Relaxed structures from a DFT study of these cases:
- diethylzinc adsorbed on a full inhibitor layer of butanethiol (bound by BuSH + OH* → C4H9S* + H2O; 3.3 per nm²) on amorphous HfO2 with 6.7 OH per nm²
- the reaction O-H* + ZnEt2 → O-ZnEt* + C2H6 (ZnEt2 = diethylzinc) at a full inhibitor layer of butanethiol (bound by BuSH + OH* → C4H9S* + H2O; 3.3 per nm²) on amorphous HfO2 with 6.7 OH per nm²
- the reaction [C4H9S]* + ZnEt2 → Et* + [C4H9S]ZnEt (ZnEt2 = diethylzinc) at a full inhibitor layer of butanethiol (bound by BuSH + OH* → C4H9S* + H2O; 3.3 per nm²) on amorphous HfO2 with 6.7 OH per nm²
- diethylzinc adsorbed on a full inhibitor layer of butanethiol (bound by BuSH + OH* → C4H9S* + H2O; 3.3 per nm²), less one molecule per cell, on amorphous HfO2 with 6.7 OH per nm²
- the reaction O-H* + ZnEt2 → O-ZnEt* + C2H6 (ZnEt2 = diethylzinc) at a full inhibitor layer of butanethiol (bound by BuSH + OH* → C4H9S* + H2O; 3.3 per nm²), less one molecule per cell, on amorphous HfO2 with 6.7 OH per nm²
- the reaction [C4H9S]* + ZnEt2 → Et* + [C4H9S]ZnEt (ZnEt2 = diethylzinc) at a full inhibitor layer of butanethiol (bound by BuSH + OH* → C4H9S* + H2O; 3.3 per nm²), less one molecule per cell, on amorphous HfO2 with 6.7 OH per nm²

They can include metastable forms and reference structures, such as a clean host or a free molecule. Learned potentials proposed many of the starting structures, and made any amorphous part.

A slab (C18H50Hf28O59S4Zn), relaxed in r2SCAN+rVV10 with the first 49 atoms held:
160
Lattice="11.0452 0 0 -0.3012 10.8186 0 0 0 32.5" pbc="T T F"
H 3.936 6.808 6
O 4.147 7.473 6.655
H 0.503 1.544 7.021
H 2.618 3.776 7.005
O 1.034 0.885 7.479
O 1.971 3.436 7.627
H 6.892 8.544 7.691
O 1.544 9.102 7.869
O 9.528 8.735 8.066
Hf 3.057 7.979 8.209
H 4.377 10.627 8.22
O 2.018 6.307 8.3
O 4.565 9.685 8.312
O 6.901 8.257 8.61
Hf -0.088 9.996 8.559
O 10.165 4.413 8.75
Hf 2.333 1.742 8.914
O 4.261 1.958 8.916
Hf 1.026 4.792 8.981
H 6.879 6.044 8.958
O 9.872 0.572 9.287
O 6.962 5.309 9.578
O 7.571 2.533 9.751
Hf 8.725 8.243 9.782
O 1.72 0.124 9.932
Hf 5.617 9.168 10.042
O 1.548 3.061 10.13
Hf 8.717 4.309 10.109
O 3.958 7.954 10.117
Hf 5.618 2.347 10.356
O 9.403 6.454 10.389
O 10.53 9.066 10.431
O 5.564 0.263 10.567
Hf 8.797 1.012 10.78
O 7.66 9.826 10.836
O 0.983 5.385 10.872
O 5.046 4.194 10.951
O 6.887 7.56 10.973
O 9.74 2.813 11.216
Hf 6.206 5.764 11.69
O 1.466 8.172 11.661
Hf 0.733 10.249 11.7
Hf -0.152 6.857 11.828
Hf 0.517 3.438 11.92
O 7.726 4.499 11.956
O 4.279 2.079 12.061
O 6.846 1.814 12.203
Hf 3.387 7.977 12.179
O 5.192 9.052 12.168
O 9.971 0.184 12.261
O 1.005 1.493 12.354
O 4.195 6.157 12.364
O 10.28 5.043 12.612
O 2.808 10.183 12.596
Hf 5.138 0.317 12.686
Hf 7.384 8.707 12.736
Hf 4.046 3.973 12.811
O 9.405 8.118 12.811
O 2.05 4.086 13.13
O 6.823 6.865 13.391
O 6.679 10.442 13.519
Hf 7.411 3.175 13.581
O 5.801 4.372 13.62
O 0.443 9.902 13.726
O 0.395 6.852 13.937
Hf 10.783 1.069 13.99
O -0.035 3.156 14.218
O 8.855 1.786 14.296
O 3.02 8.076 14.289
O 3.816 2.758 14.535
Hf 10.284 5.15 14.599
O 4.439 0.119 14.656
O 8.284 4.732 14.838
Hf 10.144 8.595 14.759
Hf 2.24 10.072 14.76
H 4.835 7.052 14.944
O 7.88 8.689 14.927
O 6.47 1.87 14.969
Hf 7.892 0.227 15.146
O 1.576 1.215 15.058
Hf 1.916 3.344 15.054
O 3.268 5.212 15.145
Hf 7.48 6.629 15.273
O 9.586 10.521 15.347
Hf 1.909 6.833 15.494
O 9.51 6.827 15.635
O 5.384 6.734 15.682
O 0.819 5.001 15.86
O 0.923 8.615 15.865
Hf 4.694 1.706 15.956
H 6.53 3.544 16.786
Hf 4.387 5.222 16.786
O 3.085 3.136 16.876
O 5.572 3.479 16.854
O 2.98 6.731 17.244
H 1.285 1.11 17.287
S 2.995 10.637 17.278
S 6.766 0.474 17.401
H 8.77 4.611 17.53
H 6.637 8.893 17.463
S 6.915 6.152 17.744
H 2.821 3.082 17.806
C 1.723 0.417 18.006
H 0.759 10.367 18.053
C 6.373 9.648 18.205
H 9.611 6.875 18.259
C 8.333 5.166 18.366
H 9.077 9.005 18.364
H 5.326 9.498 18.473
H 0.101 4.994 18.595
H 8.916 10.723 18.659
C 9.35 6.106 18.991
Zn 3.403 7.278 19.017
H 0.514 2.699 19.07
H 7.966 4.437 19.093
C 8.762 9.74 19.115
S 3.736 4.838 19.314
C 1.884 1.067 19.368
H 2.759 1.729 19.378
H 5.252 2.389 19.437
C 7.283 9.544 19.415
C 10.62 5.414 19.461
H 0.763 7.222 19.552
H 10.803 1.237 19.666
C 0.648 1.865 19.769
H 8.875 6.62 19.834
H 7.137 8.544 19.841
H 6.058 4.793 19.915
H 2.089 0.305 20.122
H 10.365 4.575 20.115
C 0.491 6.379 20.2
H 10.681 9.689 20.152
H 4.138 10.265 20.182
H 6.962 10.263 20.177
C 5.164 4.337 20.341
H 7.454 2.649 20.432
C 5.307 2.824 20.44
C 9.613 9.61 20.371
H 1.407 5.886 20.528
H 5.121 7.869 20.601
C 4.054 8.122 20.638
H 9.447 8.648 20.86
H 4.46 2.42 21.006
C 3.87 9.589 20.998
C 6.619 2.387 21.093
H -0.002 6.802 21.079
H 9.362 10.393 21.092
H 6.618 1.295 21.152
C 0.753 2.392 21.193
H 1.583 3.098 21.284
H 5.003 4.783 21.323
H 2.83 9.798 21.254
H 3.637 7.488 21.429
H 10.887 2.904 21.507
H 0.93 1.573 21.896
H 4.473 9.868 21.869
C 6.855 2.971 22.48
H 6.969 4.057 22.45
H 7.761 2.56 22.93
H 6.02 2.744 23.148

A slab (C20H56Hf28O59S4Zn), relaxed in r2SCAN+rVV10 with the first 49 atoms held:
168
Lattice="11.0452 0 0 -0.3012 10.8186 0 0 0 32.5" pbc="T T F"
H 3.936 6.808 6
O 4.147 7.473 6.655
H 0.503 1.544 7.021
H 2.618 3.776 7.005
O 1.034 0.885 7.479
O 1.971 3.436 7.627
H 6.892 8.544 7.691
O 1.544 9.102 7.869
O 9.528 8.735 8.066
Hf 3.057 7.979 8.209
H 4.377 10.627 8.22
O 2.018 6.307 8.3
O 4.565 9.685 8.312
O 6.901 8.257 8.61
Hf -0.088 9.996 8.559
O 10.165 4.413 8.75
Hf 2.333 1.742 8.914
O 4.261 1.958 8.916
Hf 1.026 4.792 8.981
H 6.879 6.044 8.958
O 9.872 0.572 9.287
O 6.962 5.309 9.578
O 7.571 2.533 9.751
Hf 8.725 8.243 9.782
O 1.72 0.124 9.932
Hf 5.617 9.168 10.042
O 1.548 3.061 10.13
Hf 8.717 4.309 10.109
O 3.958 7.954 10.117
Hf 5.618 2.347 10.356
O 9.403 6.454 10.389
O 10.53 9.066 10.431
O 5.564 0.263 10.567
Hf 8.797 1.012 10.78
O 7.66 9.826 10.836
O 0.983 5.385 10.872
O 5.046 4.194 10.951
O 6.887 7.56 10.973
O 9.74 2.813 11.216
Hf 6.206 5.764 11.69
O 1.466 8.172 11.661
Hf 0.733 10.249 11.7
Hf -0.152 6.857 11.828
Hf 0.517 3.438 11.92
O 7.726 4.499 11.956
O 4.279 2.079 12.061
O 6.846 1.814 12.203
Hf 3.387 7.977 12.179
O 5.192 9.052 12.168
O 9.97 0.188 12.259
O 1.011 1.501 12.357
O 4.175 6.151 12.356
O 10.275 5.035 12.591
O 2.803 10.177 12.595
Hf 5.131 0.315 12.69
Hf 7.376 8.721 12.738
Hf 4.016 3.968 12.785
O 9.395 8.115 12.797
O 2.035 4.17 13.192
O 6.811 6.871 13.397
O 6.655 10.448 13.549
Hf 7.358 3.177 13.601
O 5.763 4.393 13.596
O 0.426 9.893 13.713
O 0.391 6.845 13.913
Hf 10.774 1.068 13.989
O -0.043 3.141 14.226
O 8.827 1.789 14.294
O 3.041 8.056 14.287
O 3.766 2.799 14.526
O 4.405 0.162 14.649
Hf 10.268 5.127 14.569
Hf 10.136 8.599 14.745
O 8.271 4.741 14.78
Hf 2.222 10.075 14.758
O 7.892 8.694 14.912
O 6.413 1.908 15.015
O 1.56 1.172 15.055
Hf 1.903 3.324 15.129
Hf 7.892 0.25 15.169
H 4.891 7.412 15.171
Hf 7.488 6.637 15.254
O 9.577 10.528 15.345
Hf 1.884 6.801 15.43
O 3.312 5.263 15.563
O 9.503 6.82 15.595
O 0.797 5.005 15.832
O 5.48 7.03 15.848
O 0.908 8.593 15.838
Hf 4.595 1.744 15.973
O 5.235 3.652 16.81
O 2.797 2.695 16.927
H 8.147 3.651 16.912
H 6.179 3.585 16.984
Hf 4.514 5.637 17.115
S 3.067 10.467 17.238
O 2.777 6.926 17.325
S 6.906 0.796 17.429
H 10.553 2.781 17.548
H 7.88 8.942 17.611
H 0.713 10.329 17.622
H 2.946 3.302 17.668
H 9.99 5.18 17.72
S 7.185 5.735 17.711
H 1.638 1.13 17.947
C 8.109 4.164 17.877
H 2.75 7.734 17.852
H 4.788 8.067 17.911
H 9.06 10.183 18.009
C 1.811 0.069 18.119
H 9.774 7.333 18.286
C 9.498 4.466 18.389
C 8.229 9.596 18.422
C 10.385 3.242 18.533
H 7.56 3.537 18.585
H 1.094 4.488 18.576
C 7.108 10.54 18.819
H 4.603 2.374 18.895
C 5.053 7.67 18.895
H 10.797 8.633 18.881
H 6.049 8.104 19.035
H 9.89 2.477 19.144
H 1.379 2.859 19.191
C 0.657 3.671 19.153
C 9.985 7.957 19.156
H 6.227 10.001 19.165
H 9.414 4.969 19.357
S 3.878 4.625 19.454
H 7.739 0.388 19.619
C 8.741 8.731 19.568
C 1.555 10.549 19.599
H 1.632 9.465 19.724
H 10.772 0.006 19.773
C 4.253 2.865 19.805
Zn 5.78 5.976 19.845
H 3.114 7.753 19.915
H 7.961 8.03 19.879
H 3.95 9.304 19.864
H 10.343 7.306 19.958
C 4.102 8.226 19.957
H 2.76 0.149 20.054
H 3.298 2.411 20.083
H 0.51 4.037 20.173
C 0.627 0.229 20.356
H 0.666 1.318 20.442
H 8.953 9.36 20.44
H 5.4 0.569 20.477
H 6.256 2.986 20.567
C 5.267 2.668 20.917
H 8.021 5.969 21.009
H 4.474 8.035 20.968
C 5.314 1.209 21.361
C 6.995 5.929 21.394
H 0.093 9.344 21.68
C 0.212 10.429 21.742
H 4.359 0.946 21.829
H 5.023 3.313 21.767
H 7.422 1.166 21.872
H 6.911 4.969 21.912
H 6.836 8.051 21.918
H 10.704 0.009 22.292
C 6.456 0.922 22.324
H 1.11 10.628 22.332
C 6.788 7.069 22.397
H 6.178 10.689 22.616
H 5.813 7.003 22.886
H 6.363 1.521 23.233
H 7.546 7.068 23.189

A slab (C14H42Hf28O59S3), relaxed in r2SCAN+rVV10 with the first 49 atoms held:
146
Lattice="11.0452 0 0 -0.3012 10.8186 0 0 0 32.5" pbc="T T F"
H 3.936 6.808 6
O 4.147 7.473 6.655
H 0.503 1.544 7.021
H 2.618 3.776 7.005
O 1.034 0.885 7.479
O 1.971 3.436 7.627
H 6.892 8.544 7.691
O 1.544 9.102 7.869
O 9.528 8.735 8.066
Hf 3.057 7.979 8.209
H 4.377 10.627 8.22
O 2.018 6.307 8.3
O 4.565 9.685 8.312
O 6.901 8.257 8.61
Hf -0.088 9.996 8.559
O 10.165 4.413 8.75
Hf 2.333 1.742 8.914
O 4.261 1.958 8.916
Hf 1.026 4.792 8.981
H 6.879 6.044 8.958
O 9.872 0.572 9.287
O 6.962 5.309 9.578
O 7.571 2.533 9.751
Hf 8.725 8.243 9.782
O 1.72 0.124 9.932
Hf 5.617 9.168 10.042
O 1.548 3.061 10.13
Hf 8.717 4.309 10.109
O 3.958 7.954 10.117
Hf 5.618 2.347 10.356
O 9.403 6.454 10.389
O 10.53 9.066 10.431
O 5.564 0.263 10.567
Hf 8.797 1.012 10.78
O 7.66 9.826 10.836
O 0.983 5.385 10.872
O 5.046 4.194 10.951
O 6.887 7.56 10.973
O 9.74 2.813 11.216
Hf 6.206 5.764 11.69
O 1.466 8.172 11.661
Hf 0.733 10.249 11.7
Hf -0.152 6.857 11.828
Hf 0.517 3.438 11.92
O 7.726 4.499 11.956
O 4.279 2.079 12.061
O 6.846 1.814 12.203
Hf 3.387 7.977 12.179
O 5.192 9.052 12.168
O 9.975 0.191 12.259
O 1.013 1.502 12.365
O 4.178 6.148 12.356
O 10.278 5.033 12.603
O 2.803 10.187 12.591
Hf 5.13 0.313 12.685
Hf 7.375 8.712 12.736
Hf 4.028 3.964 12.803
O 9.396 8.116 12.799
O 2.041 4.133 13.177
O 6.806 6.87 13.405
O 6.664 10.446 13.531
Hf 7.384 3.178 13.591
O 5.778 4.382 13.617
O 0.431 9.899 13.713
O 0.391 6.848 13.909
Hf 10.785 1.075 13.996
O -0.028 3.149 14.246
O 8.844 1.792 14.288
O 3.034 8.074 14.266
O 3.784 2.769 14.541
Hf 10.269 5.133 14.585
O 4.42 0.138 14.651
Hf 10.141 8.606 14.743
O 8.274 4.741 14.812
Hf 2.221 10.079 14.752
O 7.895 8.708 14.914
O 6.453 1.89 15.009
Hf 7.898 0.237 15.149
O 1.561 1.175 15.086
Hf 1.921 3.344 15.124
Hf 7.495 6.656 15.274
H 4.894 7.538 15.284
O 9.587 10.53 15.349
O 3.266 5.207 15.393
Hf 1.899 6.81 15.407
O 9.511 6.833 15.603
O 0.917 8.602 15.835
O 0.792 5.019 15.86
O 5.49 7.076 15.902
Hf 4.645 1.71 15.976
H 6.365 3.549 16.711
O 5.405 3.562 16.787
O 2.963 2.847 16.928
Hf 4.538 5.462 16.929
H 8.107 3.785 17.109
O 2.996 7.023 17.155
S 3.102 10.449 17.241
S 6.828 0.606 17.409
H 3.082 7.874 17.606
H 8.317 8.974 17.618
H 10.369 2.9 17.711
S 7.088 5.892 17.723
H 2.6 2.668 17.798
H 9.921 5.348 17.849
H 0.823 10.111 17.841
H 1.547 0.988 17.973
C 8.032 4.355 18.042
C 1.589 10.797 18.211
H 6.024 9.282 18.404
H 1.105 4.501 18.467
C 9.431 4.655 18.541
H 8.885 10.373 18.509
H 9.957 7.435 18.6
C 8.183 9.532 18.554
C 6.758 10.064 18.612
C 10.299 3.411 18.682
H 7.464 3.763 18.762
C 4.089 5.172 19.107
C 0.64 3.805 19.169
H 3.169 4.588 19.233
H 1.295 2.939 19.292
H 9.833 2.696 19.369
H 4.899 4.52 19.468
H 9.37 5.173 19.502
C 9.925 8.004 19.531
H 10.702 8.767 19.471
H 6.536 10.484 19.596
C 8.548 8.627 19.725
C 1.818 10.605 19.703
H 3.108 7.003 19.757
H 4.867 7.095 19.808
H 7.797 7.837 19.821
H 2.018 9.543 19.892
H 3.023 0.321 20.016
C 4.013 6.428 19.977
H 0.59 4.301 20.142
H 10.74 10.745 20.087
H 10.184 7.33 20.349
C 0.934 0.244 20.555
H 0.902 1.337 20.576
H 8.52 9.207 20.655
H 3.996 6.21 21.051
H 0.662 9.432 21.98
C 0.704 10.524 21.977
H 1.94 0.001 22.461
H 0.181 0.075 22.589

A molecule (C6H14SZn), relaxed in r2SCAN+rVV10:
22
C6H14SZn
C 0.119 -2.135 2.389
C -1.1 -1.317 1.984
C -0.725 -0.049 1.224
C -1.939 0.761 0.798
S -1.558 2.365 -0.013
H 0.691 -2.446 1.512
H 0.785 -1.552 3.028
H -0.166 -3.034 2.936
H -1.675 -1.041 2.874
H -1.767 -1.927 1.365
H -0.071 0.576 1.841
H -0.141 -0.328 0.335
H -2.54 1.018 1.672
H -2.571 0.176 0.128
Zn 0.204 1.852 -1.127
C 1.526 0.75 -3.484
C 1.786 1.44 -2.141
H 0.922 1.37 -4.148
H 2.46 0.53 -4.009
H 0.997 -0.196 -3.36
H 2.425 0.814 -1.51
H 2.339 2.372 -2.293

A slab (C16H48Hf28O60S3Zn), relaxed in r2SCAN+rVV10 with the first 49 atoms held:
156
Lattice="11.0452 0 0 -0.3012 10.8186 0 0 0 30" pbc="T T F"
H 3.936 6.808 6
O 4.147 7.473 6.655
H 0.503 1.544 7.021
H 2.618 3.776 7.005
O 1.034 0.885 7.479
O 1.971 3.436 7.627
H 6.892 8.544 7.691
O 1.544 9.102 7.87
O 9.528 8.735 8.066
Hf 3.057 7.979 8.209
H 4.377 10.627 8.22
O 2.018 6.307 8.3
O 4.565 9.685 8.312
O 6.901 8.257 8.61
Hf -0.088 9.996 8.559
O 10.165 4.413 8.75
Hf 2.333 1.742 8.914
O 4.261 1.958 8.916
Hf 1.026 4.792 8.981
H 6.879 6.044 8.958
O 9.872 0.572 9.287
O 6.962 5.309 9.578
O 7.571 2.533 9.751
Hf 8.725 8.243 9.782
O 1.72 0.124 9.932
Hf 5.617 9.168 10.042
O 1.548 3.061 10.13
Hf 8.717 4.309 10.109
O 3.958 7.954 10.117
Hf 5.618 2.347 10.356
O 9.403 6.454 10.389
O 10.53 9.066 10.431
O 5.564 0.263 10.567
Hf 8.797 1.012 10.78
O 7.66 9.826 10.836
O 0.983 5.385 10.872
O 5.046 4.194 10.951
O 6.887 7.56 10.973
O 9.74 2.813 11.216
Hf 6.206 5.764 11.69
O 1.466 8.172 11.661
Hf 0.733 10.249 11.7
Hf -0.152 6.857 11.828
Hf 0.517 3.438 11.92
O 7.726 4.499 11.956
O 4.279 2.079 12.061
O 6.846 1.814 12.203
Hf 3.387 7.977 12.179
O 5.192 9.052 12.168
O 9.968 0.19 12.262
O 1.006 1.501 12.362
O 4.177 6.15 12.357
O 10.282 5.03 12.611
O 2.8 10.186 12.589
Hf 5.134 0.316 12.68
Hf 7.376 8.715 12.737
Hf 4.024 3.961 12.804
O 9.396 8.116 12.797
O 2.039 4.13 13.185
O 6.821 6.869 13.402
O 6.661 10.448 13.538
Hf 7.379 3.184 13.599
O 5.775 4.392 13.616
O 0.425 9.897 13.709
O 0.396 6.845 13.906
Hf 10.778 1.072 13.994
O 8.842 1.799 14.284
O -0.025 3.141 14.267
O 3.041 8.07 14.264
O 3.79 2.764 14.535
O 4.422 0.15 14.638
Hf 10.282 5.126 14.593
Hf 10.132 8.61 14.739
Hf 2.225 10.085 14.74
O 8.279 4.746 14.811
O 7.896 8.705 14.915
O 6.459 1.927 15.04
O 1.575 1.159 15.063
Hf 1.932 3.313 15.141
Hf 7.887 0.254 15.152
H 4.892 7.547 15.203
Hf 7.5 6.661 15.273
O 9.58 10.534 15.35
O 3.305 5.217 15.402
Hf 1.89 6.827 15.405
O 9.518 6.832 15.603
O 5.474 7.089 15.837
O 0.914 8.598 15.816
O 0.828 5.026 15.856
Hf 4.633 1.695 15.995
O 5.321 3.583 16.839
H 6.284 3.551 16.816
O 2.863 2.677 16.938
Hf 4.516 5.519 16.908
H 8.04 3.844 17.04
O 3.02 7.122 17.153
S 3.141 10.405 17.221
S 6.798 0.499 17.41
H 3.146 8.051 17.425
H 1.302 0.587 17.557
H 10.208 2.83 17.552
H 2.99 3.243 17.717
S 7.053 5.924 17.751
H 9.923 5.26 17.933
H 5.615 9.146 17.893
C 7.966 4.354 18.008
H 0.835 8.904 18.121
H 7.375 9.189 18.091
C 1.983 0.053 18.223
C 6.443 9.72 18.308
C 10.1 3.205 18.581
C 9.368 4.544 18.551
O 3.55 4.947 18.597
H 7.374 3.736 18.685
H 1.036 4.047 18.713
H 10.083 10.555 18.668
H 2.887 5.603 18.847
C 0.991 9.684 18.87
H 2.346 0.758 18.973
H 9.485 2.463 19.104
H 4.678 2.278 19.162
H 0.943 2.361 19.234
C 0.417 3.316 19.241
H 4.651 7.703 19.332
H 9.721 8.147 19.251
C 10.683 10.082 19.456
H 9.32 4.97 19.559
H 1.627 9.258 19.655
C 6.291 9.937 19.803
C 9.931 8.889 20.029
H 5.402 10.551 19.987
H 0.925 5.971 20.119
H 0.078 0.025 20.233
H 2.404 6.923 20.232
H 7.148 10.517 20.159
C 4.589 2.377 20.25
H 0.322 3.646 20.277
H 6.987 7.947 20.268
C 4.838 7.936 20.385
H 6.732 1.913 20.488
H 8.98 9.189 20.471
H 4.188 1.423 20.61
H 6.353 3.625 20.637
C 6.182 8.622 20.574
Zn 3.41 3.874 20.65
H 4.022 8.58 20.724
C 1.685 6.339 20.816
H 10.516 8.391 20.804
C 5.979 2.619 20.857
H 4.779 6.997 20.939
H 1.182 7.06 21.47
C 2.353 5.213 21.605
H 6.335 8.826 21.638
H 5.958 2.53 21.946
H 1.596 4.68 22.191
H 3.023 5.654 22.355

A slab (C16H48Hf28O60S3Zn), relaxed in r2SCAN+rVV10 with the first 49 atoms held:
156
Lattice="11.0452 0 0 -0.3012 10.8186 0 0 0 30" pbc="T T F"
H 3.936 6.808 6
O 4.147 7.473 6.655
H 0.503 1.544 7.021
H 2.618 3.776 7.005
O 1.034 0.885 7.479
O 1.971 3.436 7.627
H 6.892 8.544 7.691
O 1.544 9.102 7.87
O 9.528 8.735 8.066
Hf 3.057 7.979 8.209
H 4.377 10.627 8.22
O 2.018 6.307 8.3
O 4.565 9.685 8.312
O 6.901 8.257 8.61
Hf -0.088 9.996 8.559
O 10.165 4.413 8.75
Hf 2.333 1.742 8.914
O 4.261 1.958 8.916
Hf 1.026 4.792 8.981
H 6.879 6.044 8.958
O 9.872 0.572 9.287
O 6.962 5.309 9.578
O 7.571 2.533 9.751
Hf 8.725 8.243 9.782
O 1.72 0.124 9.932
Hf 5.617 9.168 10.042
O 1.548 3.061 10.13
Hf 8.717 4.309 10.109
O 3.958 7.954 10.117
Hf 5.618 2.347 10.356
O 9.403 6.454 10.389
O 10.53 9.066 10.431
O 5.564 0.263 10.567
Hf 8.797 1.012 10.78
O 7.66 9.826 10.836
O 0.983 5.385 10.872
O 5.046 4.194 10.951
O 6.887 7.56 10.973
O 9.74 2.813 11.216
Hf 6.206 5.764 11.69
O 1.466 8.172 11.661
Hf 0.733 10.249 11.7
Hf -0.152 6.857 11.828
Hf 0.517 3.438 11.92
O 7.726 4.499 11.956
O 4.279 2.079 12.061
O 6.846 1.814 12.203
Hf 3.387 7.977 12.179
O 5.192 9.052 12.168
O 9.967 0.189 12.261
O 1.004 1.5 12.359
O 4.181 6.152 12.361
O 10.28 5.03 12.613
O 2.801 10.188 12.59
Hf 5.132 0.316 12.683
Hf 7.379 8.715 12.735
Hf 4.027 3.96 12.808
O 9.4 8.12 12.795
O 2.041 4.12 13.181
O 6.831 6.867 13.395
O 6.659 10.445 13.54
Hf 7.384 3.185 13.595
O 5.779 4.394 13.618
O 0.425 9.897 13.71
O 0.4 6.843 13.903
Hf 10.777 1.073 13.993
O 8.845 1.804 14.283
O -0.024 3.142 14.266
O 3.042 8.07 14.263
O 3.796 2.757 14.537
O 4.423 0.149 14.646
Hf 10.283 5.122 14.596
Hf 10.13 8.612 14.739
Hf 2.223 10.093 14.746
O 8.281 4.74 14.828
O 7.899 8.7 14.914
O 6.463 1.927 15.032
O 1.57 1.163 15.067
Hf 1.936 3.309 15.14
H 4.884 7.504 15.134
Hf 7.883 0.26 15.152
Hf 7.504 6.658 15.27
O 9.577 10.534 15.346
O 3.299 5.213 15.37
Hf 1.884 6.832 15.4
O 9.523 6.83 15.602
O 5.465 7.069 15.786
O 0.914 8.596 15.82
O 0.83 5.025 15.856
Hf 4.648 1.701 16.003
O 5.362 3.587 16.839
H 6.325 3.568 16.795
O 2.877 2.694 16.936
Hf 4.519 5.51 16.866
O 3.034 7.102 17.149
H 8.057 3.883 17.242
S 3.141 10.421 17.208
S 6.795 0.465 17.413
H 3.178 8.03 17.41
H 5.551 9.088 17.569
H 1.335 0.6 17.741
H 2.994 3.259 17.719
S 7.019 6.002 17.761
H 10.197 2.962 17.862
H 9.888 5.45 17.941
H 7.281 9.071 17.917
C 6.343 9.591 18.121
C 7.976 4.487 18.154
H 0.769 8.957 18.156
C 2.054 0.029 18.33
H 1.058 4.421 18.546
O 3.614 4.887 18.569
C 9.378 4.788 18.651
C 10.181 3.501 18.82
H 7.407 3.917 18.893
H 2.987 5.515 18.945
C 1.112 9.618 18.956
H 2.476 0.689 19.092
H 4.272 2.115 19.274
C 0.56 3.778 19.274
H 1.145 2.861 19.369
H 1.22 6.898 19.403
H 8.881 9.4 19.39
H 9.672 2.838 19.528
H 2.991 8.684 19.47
H 0.214 9.951 19.491
H 9.327 5.33 19.601
C 6.035 9.613 19.607
H 5.116 10.185 19.762
H 5.825 8.58 19.911
C 2.005 8.845 19.921
H 5.826 2.002 20.05
H 7.656 0.389 20.203
C 4.798 2.347 20.21
H 0.572 4.289 20.241
C 1.392 7.503 20.3
Zn 4.8 4.286 20.442
H 4.503 6.778 20.366
C 8.442 9.353 20.389
C 7.156 10.167 20.48
H 8.255 8.299 20.617
H 0.421 7.633 20.786
H 2.187 9.444 20.819
H 6.12 6.374 20.866
C 5.066 6.127 21.049
H 2.035 6.94 20.98
H 9.193 9.72 21.092
H 4.212 0.477 21.217
C 4.169 1.563 21.368
H 3.116 1.823 21.512
H 6.807 10.186 21.517
H 4.675 1.769 22.315
C 4.709 6.478 22.495
H 3.654 6.289 22.712
H 4.898 7.532 22.726
H 5.287 5.885 23.208
